Calculated properties

1. amorphous InGaZnO4, In atom (with a share of the trapped electrons; neighbours O at 2.15, 2.21, 2.30 and 2.33 Å; nearest metal Zn at 2.58 Å; 1.74 Å from the defect) at an O vacancy (charge 0; the missing O was bonded to 2 In and 2 Zn; nearest metals In at 1.7 Å, Zn at 1.8 Å, In at 2.4 Å, Ga at 3.0 Å and Zn at 3.5 Å): HSE06 on r2SCAN geometries (remark: such values missed their lab check, which had only other elements; a learned potential made the glass; includes a lasting rearrangement of the glass) indium-115 quadrupolar coupling C_Q 203 MHz, ηQ 0.70
2. amorphous SiO2 surface with an OH density of 4.1 nm⁻², (1,3-cyclohexadiene)(p-cymene)ruthenium adsorbed, 1.45 nm² periodic slab model: transition-state theory on rev-vdW-DF2//r2SCAN+rVV10 (remark: not checked against measurements; one patch of a glass that a learned potential made; the slab has a lower form) Ea(molecular desorption, 250 °C) in the Arrhenius rate law 0.99 eV, decadic logarithm of the molecular desorption rate constant in s⁻¹ at 150 °C 7.2, decadic logarithm of the molecular desorption rate constant in s⁻¹ at 250 °C 9.5, decadic logarithm of the molecular desorption rate constant in s⁻¹ at 350 °C 11.0, decadic logarithm of the molecular desorption rate constant in s⁻¹ at 450 °C 12.1
3. non-crystalline In–Ga–Zn oxide with [In]:[Ga]:[Zn] = 3:1:1, O atom (bonded to 3 In and 1 Ga; 2.81 Å from the defect) at an O vacancy holding one H (charge +1; as H on metal; the missing O was bonded to 2 In and 2 Zn; nearest metals Zn at 1.8 Å, In at 2.2 Å, Zn at 2.6 Å, In at 3.1 Å and Ga at 3.1 Å): r²SCAN (remark: such values missed their lab check; a learned potential made the glass) C_Q(¹⁷O) 2.04 MHz, ηQ 0.76
4. I⁻ + POI dissociation channel of isolated POI2⁻: ωB97M-V//ωB97X-D3(BJ) (remark: not checked against measurements) reaction energy for dissociation at 0 K 1.37 eV
5. the reaction SiCH3* + H* → CH4* + Si* on Si-terminated CoSi2(111): harmonic transition-state theory on RPBE//rev-vdW-DF2 log₁₀(k1/s⁻¹), forward step, per site with θ = 1 for each adsorbed reactant, T = 200 °C -11.6, log₁₀(k1/s⁻¹), forward step, per site with θ = 1 for each adsorbed reactant, T = 300 °C -7.3, log₁₀(k1/s⁻¹), forward step, per site with θ = 1 for each adsorbed reactant, T = 400 °C -4.2, log10 of the reverse rate constant in s⁻¹ at 300 °C, per site at unit coverages -6.5
6. interstitial H near the interface of SiO2 on 4H-SiC(1-100), 2.3 Å into the amorphous SiO2 from interface 1, bonded to 1 O at charge +1, bonded to 1 O at charge -1, Fermi level at the VBM of 4H-SiC, against H2 molecules: HSE06 (remark: one site in one model; its depth differs with its charge; not checked against measurements) ΔHf (q = +1) -0.97 eV
7. isolated neutral O–Pt diatomic system, lowest potential curve found, separated-atom asymptote set to zero: scalar-relativistic CCSD(T) (remark: not checked against measurements) pair interaction energy at an interatomic distance of 0.2 Å 9726.4 eV, pair interaction energy at an interatomic distance of 0.25 Å 6005.3 eV, pair interaction energy at an interatomic distance of 0.3 Å 3890.1 eV, pair interaction energy at an interatomic distance of 0.35 Å 2597.5 eV, pair interaction energy at an interatomic distance of 0.4 Å 1800.1 eV, pair interaction energy at an interatomic distance of 0.45 Å 1287.0 eV
8. clean (110) surface of molybdenum in comparison with amorphous TiO2 bearing 4.1 OH per square nanometer, initial uptake of MoOCl4 with no inhibitor, precursor gas at 10 Pa: transition-state theory on r2SCAN+rVV10 (no better than guessing on published processes) (remark: this method missed its lab check on sticking probabilities; first steps on ideal surfaces, not a film's selectivity; one patch of a glass that a learned potential made; this approach missed its lab check on selectivity; uptake on Mo(110) may be too high) log10 of the uptake rate ratio of Mo(110) to TiO2 at 250 °C 0.0, log10 of the uptake rate ratio of Mo(110) to TiO2 at 400 °C 0.3, log10 of the uptake rate ratio of Mo(110) to TiO2 at 550 °C 0.9
9. rock-salt magnesium monoxide, boron substituting for magnesium (BMg): r²SCAN Bader charge of the B atom in charge state +1 2.40 e, Bader charge of the B atom in charge state 0 1.66 e, Bader charge of the B atom in charge state -1 0.80 e
10. fluorinated wurtzite ZnO (10-10) surface with an F coverage of 11.9 nm⁻², reaction Zn(PMe3)* + PMe3(g) → Zn(PMe3)2* at a top Zn atom (originally bonded to 4 F and 1 O), in-plane supercell area: 1.34 nm2: HSE06-D3(BJ)//r2SCAN+rVV10 (remark: not checked against measurements; a state may be metastable; the surface is metastable, as it has a lower form) reaction energy of the ligand's uptake -1.72 eV
11. Si(111), with one H on each top Si atom, then modified (added H: 10.4 per nm²), recoil ejection of SiH2 from the surface, kick along the outward normal to the group SiH2 as a whole, which has 2 Si-Si bonds to the surface and whose Si lies 1.48 Å below the highest atom, 1.15 nm² cell at 0 K: HSE06 on r2SCAN geometries (remark: the same calculation in r2SCAN missed its lab check on differences between elements' cohesive energies) neutral SiH2 removal energy at frozen geometry 5.37 eV
12. non-crystalline In–Ga–Zn oxide with [In]:[Ga]:[Zn] = 3:2:1, In atom (neighbours O at 2.06, 2.10, 2.13, 2.14 and 2.36 Å; nearest metal In at 3.35 Å; 5.59 Å from the defect) at an O vacancy holding one H (charge 0; as H on metal; the missing O was bonded to 1 In, 1 Ga and 1 Zn; nearest metals Ga at 1.9 Å, In at 2.0 Å, Zn at 2.3 Å, In at 2.8 Å and Ga at 3.0 Å): r²SCAN (remark: a learned potential made the glass; it may ionize in a larger cell; this form is never the stable one in HSE06) Ns↑ − Ns↓ in the atom's PAW sphere 0.004 electrons, spin-up minus spin-down p occupancy of the atom's PAW sphere 0.001 electrons, net spin of d character in the atom's projector augmented-wave sphere 0.000 electrons
13. EtNH2 adsorbed on fluorinated α-Al2O3(0001), with 15.3 bridging F per nm², coverage 0.73 per nm², intact: r2SCAN+rVV10 Bader charge on the adsorbate (net, positive for electron loss) 0.03 e, vacuum-level change caused by the adsorbate -0.38 eV
14. zinc-blende SiGe (F-43m), Cd on Si's site, an ordered alloy, net spin 2 μB at charge 0 and 1 μB at charge -1: DD-r2SCAN (remark: the spin is unsure; such values missed their lab check) full width at half maximum of the emission band at 0 K for electron capture at charge 0 0.07 eV, spectral width of the emission at T = 0 K (h⁺ capture, initial q = -1) 0.06 eV
15. AlCl3 adsorbate on the clean (110) surface of molybdenum, molecular adsorption, coverage 0.89 nm⁻²: r2SCAN+rVV10 (remark: this method missed its lab check; at best metastable, as a reacted form is lower in r2SCAN+rVV10) E_ads (vs. ½ Al2Cl6) -2.03 eV
16. Ni(PF3)4 adsorbate on the clean (111) surface of copper, molecular adsorption, coverage 1.14 nm⁻²: r2SCAN+rVV10 (remark: at best metastable, as a reacted form is lower in r2SCAN+rVV10) shortest nonbonded distance from F of the adsorbed species to Cu of the substrate surface 3.04 Å